Simulation summary

Q: What does r²SCAN give for a Ga atom (bonded to 4 O; to 5 O without the defect; 3.17 Å from the defect) at an O vacancy holding one H (charge -1; as H on metal; the missing O was bonded to 2 In and 1 Ga; nearest metals Ga at 1.6 Å, In at 2.4 Å, In at 2.5 Å, Ga at 3.2 Å and Ga at 3.4 Å) in amorphous InGaO_x (In/Ga = 1/2) (remark: not checked against measurements; a learned potential made the glass; metals trap two of the electrons, and in HSE06 such forms are almost never as stable as charge +1; includes a lasting rearrangement of the glass; without the cell's charged background, about 0.2 eV higher per unit of positive charge; with the core hole its sign may differ)?
A: The Ga 1s XPS binding energy shift (initial-state approximation) referenced to the mean of all Ga sites in the defect-free film is -0.19 eV and the Ga 1s BE shift (initial state only, same atom, defective minus pristine) is -0.25 eV.

Q: What does binary-encounter-Bethe (BEB) theory on G0W0 levels//ωB97X-D3(BJ) give for gaseous InMe(NEtMe) (name: (ethylmethylamido)(methyl)indium) (remark: not checked against measurements)?
A: The total cross section for ionization by electron impact at 50 eV is 19.2 Å², the total cross section for ionization by electron impact at 70 eV is 20.1 Å², the total cross section for ionization by electron impact at 100 eV is 19.5 Å², the total cross section for ionization by electron impact at 200 eV is 15.5 Å², the total cross section for ionization by electron impact at 500 eV is 9.17 Å² and the total cross section for ionization by electron impact at 1000 eV is 5.59 Å².

Q: What does r²SCAN+rVV10 give for a surface N atom (bonded to 2 H and Si, and to Zr of the adsorbate; 0.1 Å below the adsorbate-free surface's top heavy atom) beside intact adsorbed Zr(NMe2)4 on NH2/H-terminated Si(100)-(2×1) (one of each per dimer, all NH2 on the same side of the dimer row) (coverage 0.85 per nm²)?
A: The interatomic distance between bonded N and H atoms is 1.02 Å, the interatomic distance between bonded N and Si atoms is 1.80 Å and the surface–adsorbate N–Zr bond length is 2.59 Å.

Task: estimate the RPBE//r²SCAN+rVV10 result for the reaction Zn(CH3)2(g) → ZnCH3* + CH3* (dissociative adsorption; ZnCH3 goes to the P atom and CH3 to the In atom) at two bonded surface atoms (bare In and bare P) on InP (111)A (clean, 2x2 reconstruction) (1.80 nm² cell) (remark: not checked against measurements).
Answer: E_ads of the unreacted molecule (negative = bound) 0.24 eV and energy of reaction, from isolated reactants to product -0.88 eV

Task: estimate the HSE06 result for a F–B defect pair (F_{O}–B_{Mg}) in MgO in No. 225 (charge +1, spin 1/2, about Cs symmetry).
Answer: total spin population on the B atoms 0.64 electrons, total spin population on the F atoms 0.05 electrons, total spin population on the Mg atoms 0.05 electrons and total spin population on the O atoms 0.26 electrons

Q: What does HISS give for O_i near the o-Hf0.5Zr0.5O2(100)/a-Al2O3 interface (2.4 Å into the amorphous Al2O3 from interface 1, bonded to 4 Al at charge 0, bonded to 3 Al at charge -2) (remark: one site in one model; a metastable level in HSE06; not converged with the cell's size; the same calculation in HSE06 missed its lab check)?
A: The CTL (0/-1) relative to the o-Hf0.5Zr0.5O2 VBM is 3.43 eV and the CTL (-1/-2) relative to the o-Hf0.5Zr0.5O2 VBM is 2.60 eV.

Task: estimate the rev-vdW-DF2 result for solid CuTi2(OiPr)9Cl (molecular crystal, space group P-1, 2 formula units per primitive cell).
Answer: ρ_calc 1.324 g/cm³

Q: What does HSE06+D3(BJ)//r²SCAN+rVV10 give for a single Mg adatom on monolayer h-BN (unreacted with the surface) (remark: the same calculation in r2SCAN+rVV10 missed its lab check)?
A: The E_bind vs. free atom (> 0 if bound) is 0.27 eV.

Task: estimate the TASK on r²SCAN geometries result for rutile GeO2 (P42/mnm) with Sb/(Sb+Ge) = 2.08% (7.5×10²⁰ cm⁻³) (periodic array of neutral dopants, at the undoped r2SCAN lattice, no spin-orbit coupling) (remark: not checked against measurements).
Answer: rigid-band Fermi level above the CBM of the pristine host at the same electron density 0.834 eV and Fermi-level DOS of the undoped crystal in the rigid-band approximation (RBA) at the same electron density n 1.6e+21 per eV per cm³

Task: estimate the r²SCAN result for a Zn atom (bonded to 4 O; 3.38 Å from the defect) at an O vacancy (charge 0; the missing O was bonded to 1 In, 1 Ga and 2 Zn; nearest metals Zn at 1.8 Å, In at 1.9 Å, Zn at 1.9 Å, Ga at 2.5 Å and Zn at 3.4 Å) in In-Ga-Zn oxide (amorphous, 1:1:2 metal atomic ratio) (remark: not checked against measurements; a learned potential made the glass; with the core hole its sign may differ).
Answer: Zn 1s XPS binding energy shift (initial-state approximation) referenced to the mean of all Zn sites in the defect-free film 0.27 eV and Zn 1s BE shift (initial state only, same atom, defective minus pristine) 0.13 eV

Task: estimate the r²SCAN result for H interstitial near the amorphous HfO2/amorphous In2O3 interface (2.1 Å into the amorphous HfO2 from interface 1, bonded to 1 O at charge +1, bonded to 2 Hf + 1 In at charge -1, Fermi level at the VBM of amorphous In2O3, against H2 molecules) (remark: one site in one model; not converged with the cell's size; its depth differs with its charge; not checked against measurements).
Answer: defect formation energy in charge state -1 3.23 eV

Task: estimate the HSE06-D3(BJ)//r²SCAN+rVV10 result for the reaction O-SiH3* + MeNH2 → O-SiH2(NHMe)* + H2 (co-reactant's ligand exchange; following O-H* + SiH3(NiPr2) → O-SiH3* + HNiPr2; the grafted Si is bonded to one O of the surface) on hydroxylated α-cristobalite SiO2(101) (single silanols, 4.9 OH/nm²) (1.63 nm² cell).
Answer: slab LUMO energy relative to vacuum after the reaction step (any gaseous product removed) -1.12 eV

Task: estimate the r²SCAN+rVV10 result for W(CO)6 on bare h-La2O3(0001) (coverage 0.83 per nm², intact).
Answer: net atoms-in-molecules (Bader) charge on the adsorbate -0.31 e and adsorption-induced vacuum level shift 0.93 eV

Task: estimate the harmonic transition-state theory on rev-vdW-DF2 result for the loss of one I atom from adsorbed CH3CH2I to the Ru(0001) surface, leaving C2H5* and I*, at a CO precoverage of 9.8 per nm² (1.02 nm² cell) (remark: this method missed its lab check on clean surfaces' barriers; any barrier to entering the layer is left out).
Answer: log10(reaction probability per collision from the gas) at 300 °C, site blocking by the layer ignored 0.0

Task: estimate the ωB97M-V//ωB97X-D3(BJ) result for the gas-phase ligand exchange TiHBr3 + BH3 → TiH2Br2 + BH2Br (remark: not checked against measurements).
Answer: ΔH_r(T = 298 K) 100.0 kJ mol⁻¹, reaction Gibbs energy Δ_rG at 100 °C and 1 bar 90.9 kJ mol⁻¹, reaction Gibbs energy Δ_rG at 200 °C and 1 bar 87.9 kJ mol⁻¹, reaction Gibbs energy Δ_rG at 300 °C and 1 bar 84.8 kJ mol⁻¹ and reaction Gibbs energy Δ_rG at 400 °C and 1 bar 81.5 kJ mol⁻¹

Task: estimate the HSE06 on r²SCAN geometries result for an O atom (bonded to 1 In and 3 Zn; 3.89 Å from the defect) at interstitial H (charge +1; as a hydroxyl; nearest metals Zn at 2.3 Å, Zn at 2.4 Å, In at 2.5 Å, Zn at 2.5 Å and Zn at 2.6 Å) in amorphous InZnO_x (In/Zn = 1/2) (remark: such values missed their lab check; a learned potential made the glass).
Answer: ¹⁷O quadrupole coupling constant (C_Q) -3.25 MHz

Task: estimate the r²SCAN+rVV10 result for one Hf atom on a free-standing octahedral (1T) HfSe2 monolayer missing one Se atom from its upper face (at the transition state for passing through).
Answer: Δz from the sheet mid-plane (positive upward) -1.30 Å, QTAIM charge of Hf 1.52 e, minimum Hf–Se distance 2.52 Å, d_min(Hf-Hf) 3.04 Å and deformation energy, E_def, of the 2D sheet 3.38 eV

Q: What does B2GP-PLYP-D3(BJ)//ωB97X-D3(BJ) give for the gas-phase dissociative ionization e⁻ + Hf(OMe)4(NMe3) → Hf(OMe)4 + NMe3⁺ + 2 e⁻ (remark: not checked against measurements)?
A: The thermodynamic threshold energy at 0 K is 8.55 eV.

Task: estimate the HSE06 ΔSCF on r²SCAN+rVV10 geometries result for an Al atom (in C4H10Al; bonded to 2 C, and to 2 N of the surface) of reacted AlEt3 (split into C4H10Al (on Al and N) and C2H5 (on Al)) on clean (10-10)-oriented AlN surface (coverage 1.08 per nm²) (remark: not checked against measurements; other products may be lower).
Answer: binding-energy shift of the Al 2p3/2 photoelectron peak relative to the Al site with 3 Al–C bonds in the gas-phase AlEt3 precursor -0.50 eV

Q: What does HSE06 give for a H–N defect pair (H_{i}–N_{O}) in ferroelectric orthorhombic HfO2 (charge +1, spin 1/2, on the O site with 3 Hf at a mean 2.10 Å, about C1 symmetry, nucleus: O with 3 Hf at 2.08 to 2.18 Å, 1 H at 2.31 Å and 1 N at 2.37 Å, 2.37 Å from the atom with the most spin) (remark: this charge is never the stable one; the electron may be partly the host's own)?
A: The p contribution to the site's PAW-sphere spin magnetisation is 0.188 electrons.

Q: What does binary-encounter-Bethe (BEB) theory on G0W0 levels//ωB97X-D3(BJ) give for gaseous Y(OH)(OEt)2 (name: diethoxo(hydroxo)yttrium) (remark: not checked against measurements)?
A: The maximum total electron-impact ionization cross section is 22.7 Å² and the peak position of the electron-impact ionization cross section is 79 eV.

Task: estimate the r²SCAN result for an O atom (neighbours Zn at 2.00 Å (which has 4 O), Zn at 2.00 Å (4 O), Zn at 2.06 Å (4 O), Zn at 2.08 Å (3 O), Zn at 2.20 Å (4 O); 4.05 Å from the defect) at an O vacancy holding one H (charge 0; as H on metal; the missing O was bonded to 1 In and 3 Zn; nearest metals Zn at 1.7 Å, Zn at 2.0 Å, Zn at 2.2 Å, In at 2.7 Å and Zn at 3.2 Å) in amorphous In-Zn oxide (In:Zn = 1:5) (remark: not checked against measurements; a learned potential made the glass).
Answer: isotropic component of the ¹⁷O hyperfine tensor -43.8 MHz, principal value of A(¹⁷O) with the smallest magnitude -27.6 MHz, intermediate-magnitude principal component of the oxygen-17 hyperfine interaction -27.7 MHz and largest-magnitude principal component of the oxygen-17 hyperfine interaction -76.0 MHz

Q: What does HSE06 give for a N–Mg defect pair (N_{O}–Mg_{Al}) in corundum (Al2O3) (charge +1, spin 1/2, about C1 symmetry, nucleus: N with 1 O at 1.42 Å, 2 Al at 1.93 to 2.06 Å and 1 Mg at 2.15 Å, part of the defect and with the most spin)?
A: The p contribution to the site's PAW-sphere spin magnetisation is 0.513 electrons.

Task: estimate the B3LYP-D4/C-PCM result for Si-N bond breaking by aqueous NH4⁺/HF2⁻ etchant in the Si nitride model cluster Si(NHSiH3)(OH)2-NHSiH3 (3 further explicit waters, etchant at 1 mol/L, its parts already together, associative path) (remark: this method missed its lab check; ωB97M-V's Si-N barriers are far below those from measured etch rates).
Answer: free energy rise between the two structures that determine the ωB97M-V barrier (25 °C) 59.1 kJ mol⁻¹

Task: estimate the DD-RSH-CAM result for Hf on the Si site (Hf_{Si}) in Si2CN4 in No. 41 (remark: this charge state isn't settled).
Answer: d_NN(Hf–N) at q = +1 2.00 Å, magnitude of the Hf displacement from its lattice site for defect charge +1 0.25 Å, d_NN(Hf–N) at q = 0 1.99 Å, magnitude of the Hf displacement from its lattice site for defect charge 0 0.25 Å, d_NN(Hf–N) at q = -2 1.97 Å and magnitude of the Hf displacement from its lattice site for defect charge -2 0.28 Å

Task: estimate the r²SCAN+rVV10 result for one Ar atom in amorphous ZrSiO4 (at one cell's bottleneck, in a ring of 2 Zr, 3 Si and 5 O atoms, centred 1.68 Å from the nearest atom of the undisturbed glass, closest contact Ar to O 2.59 Å, at the transition state) (remark: a learned potential made the glass; bonds of the glass change).
Answer: net atomic charge on Ar (Bader) 0.00 e, maximum displacement magnitude among the glass matrix atoms 1.04 Å and energy cost of deforming the glass 1.72 eV

Q: What does HSE06 ΔSCF on r²SCAN+rVV10 geometries give for a C atom (bonded to H, N and C; one of 2 alike) of intact adsorbed pyridine on hydroxylated anatase TiO2(001) surface (4.7 terminal OH/nm²) (coverage 0.78 per nm²) (remark: the real surface's full reconstruction is left out)?
A: The E_B(C 1s) (adsorbate-free surface E_vac = 0, calibrated to one experimental line) is 291.34 eV.

Q: What does TASK give for S substituting for O near the interface of amorphous HfO2 on single-layer WS2 (6.0 Å into the amorphous HfO2 from interface 1, at a site bonded to 3 Hf) (remark: one site in one model; a metastable level in HSE06; the same calculation in HSE06 missed its lab check)?
A: The CTL (+2/+1) referenced to the VBM of single-layer WS2 is 1.02 eV.

Q: What does optB88-vdW on rev-vdW-DF2 geometries give for an ordered monolayer of the alkyne C6H10 (C-H* + R-C≡CH → C-CH=CHR*, R = butyl) on diamond(111):H at full coverage (one H per topmost C atom) (remark: not checked against measurements; a small difference, which magnifies errors)?
A: The differential reaction energy per molecule from 3.65 to 4.56 molecules/nm² (negative = favorable) is -1.9 eV and the differential reaction energy per molecule from 4.56 to 5.21 molecules/nm² (negative = favorable) is -1.6 eV.

Q: What does RPBE//r²SCAN+rVV10 give for the reaction Hf* + 4 F* + TMEDA(g) → Hf vacancy + HfF4(TMEDA)(g) (TMEDA = tetramethylethylenediamine) at a top Hf atom (originally bonded to 6 F) on amorphous form of HfOF2 (1.39 nm² cell) (remark: not checked against measurements; one site of one small amorphous model)?
A: The ΔE_rxn per atom removed (overall reaction) is -0.23 eV.

Q: What does r²SCAN molecular dynamics give for the recoil ejection of TiCl4 from the surface of TiN(100) after 2.8 per nm² N-to-3 Cl replacements on the bare surface (kick along the outward normal to the group TiCl4 as a whole with ligands that it shared with its neighbours, which has 1 Ti-N and 4 Cl-Ti bonds to the surface and whose Ti lies 0.48 Å below the highest atom, 0.71 nm² cell at 0 K) (remark: not checked against measurements; the threshold for a recoil of one of its atoms alone could be quite different)?
A: The critical recoil energy is 8.24 eV and the ratio of threshold recoil energy to frozen-atom removal energy is 1.11.

Task: estimate the PBEsol result for Mg-substituted polar orthorhombic Hf0.5Zr0.5O2 with Mg on 3.12% of cation sites and 1.56% of the O sites vacant to compensate it ((001) film at +1% biaxial strain, one quasi-random Zr16Hf15MgO63 cell, uniform polarization reversal with oxygen crossing the cation planes, through Pbcm) (remark: the same calculation in r2SCAN+rVV10 missed its lab check; real films switch at far lower fields).
Answer: intrinsic E_c from the steepest slope of the path (forward) 15.8 MV/cm and intrinsic switching field from the maximum slope of the energy path, backward 15.9 MV/cm